DFT results

formula & space group & case & functional & result \\
\hline
C$_{14}$H$_{10}$N$_4$O$_4$ & P$\bar{1}$ & - & MS0 & computed direct band gap 3.284 eV \\
Cs4RbCuSb2 & R-3m & -1% uniaxial strain along [1-100] & HSE06 & computed direct band gap 1.518 eV; energy difference ΔE with respect to the unstrained lattice 0.138 meV per atom; σ$_{uniaxial}$ (tensile > 0) -0.111 GPa \\
RbBrF$_2$ & R$\bar{3}$m & - & HSE06 & computed direct band gap 4.702 eV; C$_{11}$ 19.98 GPa; C$_{12}$ 10.30 GPa; C$_{13}$ 13.06 GPa; C$_{33}$ 25.40 GPa; C$_{44}$ -0.32 GPa \\
TlSeO$_2$F & P2$_1$/m & lattice parameters set to KSeO$_2$F values & mBJ & computed direct band gap 3.068 eV \\
calcium tin oxide & P4/mbm & - & r2SCAN & computed direct band gap 3.183 eV \\
Mg2Hg2S3Se & R3m & - & HSE06 & computed direct band gap 1.387 eV; hole conductivity effective mass (directional harmonic mean) 0.361 m₀; median optical excitation energy 6.354 eV \\
C3H3N7S3 & P-1 & at 1.5 GPa & HSE06+D3 & computed direct band gap 1.655 eV \\
Rb$_{3}$KCd$_{2}$Pb$_{2}$ & Pm & - & HSEsol & computed direct band gap 0.666 eV \\
Cu2SiSe3 & Cc & -0.8% biaxial strain in the (010) plane & r²SCAN-L & computed direct band gap 0.572 eV \\
Zn$_4$CdMgSe$_6$ & P3m1 & - & GW (G0W0@HSE06) & computed direct band gap 2.441 eV \\
CuSbSeTe & R$\bar{3}$m & - & mTASK & computed direct band gap 1.012 eV \\
Cs3RbPd2H4 & Amm2 & - & HSE12 & computed direct band gap 2.166 eV \\